{"formula": "TaMoCN", "sg": "#156", "xc": "optB88-vdW", "density of states at the Fermi level [states/eV per atom]": 0.254, "mean Fermi velocity [10⁵ m/s]": 3.492}
{"formula": "corundum vanadium sesquioxide", "sg": "#167", "xc": "PBEsol+U", "largest spin moment on one atom [μB]": 1.840, "experiment": "ordered moment 1.2 μB (for V)"}
{"formula": "WMoSe2Te2", "sg": "#156", "case": "(0001) biaxial strain, ε = +2.25%", "xc": "DFT-PBEsol", "calculated band gap [eV]": 0.54}
{"formula": "GeSSe", "sg": "#156", "case": "(0001) biaxial strain, ε = -2.4%", "xc": "SevenNet-l3i5+D3(BJ) (machine-learned potential)", "remark": "without LO-TO splitting", "highest zone-center phonon frequency [cm⁻¹]": 337}
{"formula": "LuMnNi4In2 intermetallic", "sg": "#166", "xc": "PET-OMat-S (machine-learned potential)", "bulk modulus [GPa]": 113}
{"formula": "InGa3O6 (indium gallium oxide)", "sg": "#8", "case": "(001) in-plane biaxial strain of +1.5%, no out-of-plane cell relaxation", "xc": "DFT-PBE", "mean distance to the nearest neighbour [Å]": 1.921, "shortest distance from Ga to its first shell of neighbours [Å]": 1.849, "longest distance from Ga to its first shell of neighbours [Å]": 2.173}
{"formula": "Cu6MnO8 (copper manganese oxide)", "sg": "#166", "case": "with the lattice vectors of Ni6MnO8", "xc": "DFT-PBEsol", "calculated band gap [eV]": 0.00}
{"formula": "hafnon (hafnium silicate)", "xc": "HSE06@PBE", "calculated band gap [eV]": 7.43, "experiment": "HfSiO4 (amorphous): band gap 6.0 eV"}
{"formula": "Sn5Ge2Si3", "sg": "#160", "case": "uniaxially strained by +3% along [0001], zero transverse strain", "xc": "DFT-PBE", "density of states within about 0.2 eV of the Fermi level [states/eV per atom]": 0.113, "energy relative to the unstrained cell [meV/atom]": 7.309, "uniaxial stress, positive in tension [GPa]": 2.657}
{"formula": "Au4OS", "sg": "#215", "xc": "MACE-MPA-0 (machine-learned potential)", "remark": "without LO-TO splitting", "highest zone-center phonon frequency [cm⁻¹]": 387}
{"formula": "Bi3SbTe6", "case": "isolated sheet", "xc": "DFT-r2SCAN", "calculated band gap [eV]": 1.17}
{"formula": "titanium(III) oxychloride", "case": "isolated sheet", "xc": "PBE+U", "work function [eV]": 5.15}
{"formula": "Ti2PtZn", "sg": "P4/mmm", "xc": "DFT-PBE", "formation energy [eV per atom]": -0.52}
{"formula": "ReFePtNi intermetallic", "sg": "#47", "xc": "DFT-PBEsol", "remark": "not the ground state", "density of states within about 0.2 eV of the Fermi level [states/eV per atom]": 1.282, "mean Fermi velocity [10⁵ m/s]": 2.533, "spin polarisation near the Fermi level [%]": 7.52, "largest spin moment on one atom [μB]": 2.178}
{"formula": "Sr2HfNbO6 (strontium hafnium niobium oxide)", "sg": "#123", "case": "with the lattice vectors of Ba2HfNbO6", "xc": "SevenNet-0 (machine-learned potential)", "shear modulus (Hill average) [GPa]": 65.69, "Young's modulus (Hill average) [GPa]": 169.4, "elastic constant C11 [GPa]": 254.4, "elastic constant C12 [GPa]": 71.30, "elastic constant C13 [GPa]": 75.36, "elastic constant C33 [GPa]": 253.1}
{"formula": "rock salt calcium selenide", "xc": "DFT-PBE", "static dielectric constant": 12.5, "experiment": "static permittivity 7.8"}